First-principles data

Within HSE06, a complex of substitutional Mg on the Ti site and interstitial H in anatase titanium dioxide (most stable configuration of each charge state) (remark: not checked against measurements) is found to have a lowest principal value of the elastic dipole (positive if it expands the crystal) (charge -1, Fermi level at the valence band top) of 3.9 eV, a middle principal value of the elastic dipole (positive if it expands the crystal) (charge -1, Fermi level at the valence band top) of 8.5 eV and a highest principal value of the elastic dipole (positive if it expands the crystal) (charge -1, Fermi level at the valence band top) of 13.1 eV. the aqueous reaction Si(OH)(CH3)(OSiH3)2 + HF → CH4 + SiF(OH)(OSiH3)2 (undissociated molecules at 1 mol/L in pure water, no explicit solvent) was studied in PBE0-D3(BJ)/SMD//B3LYP-D4 (remark: checked against only a few measurements; the continuum hydrates HF too weakly), where its Gibbs energy of reaction at 25 °C equals -120.1 kJ/mol. The reaction OH* + BuSH → SBu* + H2O (BuSH = butanethiol) on hydroxylated h-La2O3(0001) with 10.0 OH nm⁻² (1.20 nm² slab cell, gas phase at 10 Pa) was studied in transition-state theory on r2SCAN+rVV10 (remark: this method missed its lab check on sticking probabilities; an upper limit; includes a rearrangement of the surface; no saddle was found; the slab has a lower form; the surface has many forms, and lower ones may exist), where its log10 of the net rate per site in s⁻¹, ignoring competing reactions (150 °C) equals 4.4, its log10 of the net rate per site in s⁻¹, ignoring competing reactions (250 °C) equals 4.3, its log10 of the net rate per site in s⁻¹, ignoring competing reactions (350 °C) equals 4.1 and its log10 of the net rate per site in s⁻¹, ignoring competing reactions (450 °C) equals 4.0. A C atom (in CH3S; bonded to 3 H and S) of reacted MeSH (split into CH3S (on W) and H (on W)) on clean W(110) (at a coverage of 0.88/nm²) was studied in RPBE ΔSCF on r2SCAN+rVV10 geometries (remark: its lab check passed, but had no case like this; other products may be lower), where its core-level C 1s binding energy (from the Fermi level, calibrated to one measured line) equals 284.85 eV. Within r2SCAN, Sc-site Al at the commensurate Al3Sc(111)/TaN(0001) heterointerface, with TaN in the WC structure type and Ta-terminated (1 antisite/0.87 nm², 1:4 surface-cell match, twist angle 0°, strain in TaN of -1.6% and -1.6%) (remark: not checked against measurements; an idealized interface, with no sites tried inside the TaN; the host has moments that may be an artifact; the conductor would break within itself first) is found to have a free-surface segregation energy from a substitutional site in bulk Al3Sc (negative if bound) (antisite atom on the Al3Sc fracture surface) of -0.88 eV. Within r2SCAN+rVV10, SiMeCl3 adsorbed on hydroxylated α-Al2O3(0001), with 15.3 bridging OH per nm² (coverage 0.73 per nm², intact) is found to have a deformation energy of the surface of 0.03 eV, a deformation energy of the adsorbate of 0.01 eV, an interaction energy of the deformed adsorbate and surface of -0.57 eV and a nonlocal dispersion term of the adsorption energy of -0.30 eV. A surface Ni atom (bonded to 4 Si, and to O of the adsorbate; 0.1 Å above the adsorbate-free surface's top heavy atom) beside intact adsorbed EtCOOH on clean NiSi(010) surface (indexed in Pnma with b as the shortest axis) (at a coverage of 0.89/nm²) was studied in RPBE ΔSCF on r2SCAN+rVV10 geometries (remark: its lab check passed, but had no case like this; the thin slab distorts; the surface is metastable, as it has a lower form; its calibration, in a metal, may not carry over; at best metastable, as a reacted form is lower; a bond of the surface opens), where its core-level Ni 2p3/2 binding energy (from the Fermi level, calibrated to one measured line) equals 852.78 eV. An inhibitor layer of methanesulfonic acid (bound by MeSO3H + NH2* → CH3SO3* + NH3) on a-Si3N4 surface bearing 4.3 NH2 groups and 4.3 NH groups per nm² (in-plane cell area 1.16 nm², areal density of 0.9 molecules/nm²) was studied in r2SCAN+rVV10 (remark: one patch of a glass that a learned potential made; the slab has a lower form), where its mean length of the O-Si bonds to the surface equals 1.73 Å, its mean Bader charge of a molecule's largest adsorbed fragment equals -0.90 e and its change in the cell's dipole moment from the uninhibited surface (positive if its positive end points outward) equals -0.17 e Å. Within HSE06, substitutional As on the Mg site in normal spinel magnesium aluminate is found to have a distance from the As atom to its nearest neighbour, O (charge -1) of 2.01 Å and a displacement of the As atom from the lattice site (charge -1) of 0.55 Å. Within optB88-vdW//rev-vdW-DF2, SiH3N(C(CH3)(NCH(CH3)2))(CH(CH3)2)* dissociation to SiH3* + iPr-MeAMD* over the nickel-terminated (100) facet of δ-Ni2Si (lattice constants b < a < c) (iPr-amd: N,N'-diisopropylacetamidinate) (remark: the same calculation in rev-vdW-DF2 missed its lab check; it probably has a faster way to split) is found to have an activation barrier from the adsorbed reactant of 1.08 eV and an energy of the transition state relative to the gas-phase reactant of -1.66 eV. A Zn atom (neighbours O at 1.90, 1.99, 2.02 and 2.31 Å; nearest metal Zn at 2.87 Å; 2.35 Å from the defect) at interstitial H (charge 0; as H on metal; nearest metals Zn at 1.7 Å, In at 2.2 Å, Zn at 2.4 Å, Zn at 2.6 Å and Zn at 3.2 Å) in amorphous In-Ga-Zn oxide (In:Ga:Zn = 1:1:2) was studied in r2SCAN (remark: a learned potential made the glass; the structure isn't a minimum in HSE06; the isotropic part lacks core polarization; this form is never the stable one in HSE06), where its isotropic ⁶⁷Zn hyperfine coupling equals -8.1 MHz, its principal ⁶⁷Zn hyperfine value (smallest in size) equals -6.9 MHz, its principal ⁶⁷Zn hyperfine value (middle in size) equals -8.2 MHz and its principal ⁶⁷Zn hyperfine value (largest in size) equals -9.3 MHz. Ordered S-for-N substitution (1 per 8 N sites) in aluminum nitride in P6_3mc, No. 186 (wurtzite, charge-neutral Al8N7S supercell, space group P3m1, (10-10)[-12-10] shear, other stress components relaxed) was studied in r2SCAN (remark: not checked against measurements; run without spin, though a magnetic state lies lower at the highest stress; earlier instabilities weren't tested), where its ideal shear strength (first peak of the true stress) equals 18.0 GPa, its engineering shear strain at the peak stress equals 22.8 % and its change in the ideal shear strength from the pure host's equals -9.5 %. A Ga atom (bonded to 4 O at 1.81 to 1.86 Å) in amorphous InGaZnO4 of low density (5.53 g/cm³) (defect-free, quenched sample 6) was studied in r2SCAN (remark: such values missed their lab check; a learned potential made the glass), where its quadrupole coupling C_Q of ⁷¹Ga equals 7.5 MHz and its field-gradient asymmetry η equals 0.50. Within DD-RSH-CAM + a hydrogenic model with r2SCAN's band mass, interstitial P in wurtzite InN in P63mc (remark: an unsure finite-size correction; a lower state may be missing; the guest may have taken a host atom's site; this method missed its lab check) is found to have a transition level above valence band (+5/+4) of 0.55 eV and a transition level below conduction band (+5/+4) of 0.13 eV. solid Ga(tBu)3 (hypothetical P21/c molecular crystal with the packing of its Al counterpart, primitive cell with Z = 8, disorder represented by an ordered model) was studied in rev-vdW-DF2, where its density equals 1.179 g/cm³ and its lattice constant along the unique axis equals 10.155 Å. Within PBE0-D4//rev-vdW-DF2, solid C8H12Ge (SMILES C=[CH][Ge]([CH]=C)([CH]=C)[CH]=C) (molecular crystal, space group Pbca, 8 formula units per primitive cell, hypothetical packing copied from the Si analogue) (remark: the same calculation in rev-vdW-DF2 missed its lab check on differences between like compounds) is found to have a static sublimation energy (no vibrations) of 66.8 kJ/mol, a sublimation enthalpy at 298 K (estimated as the static energy minus 2RT) of 61.9 kJ/mol and a D4 dispersion part of the static sublimation energy of 72.6 kJ/mol.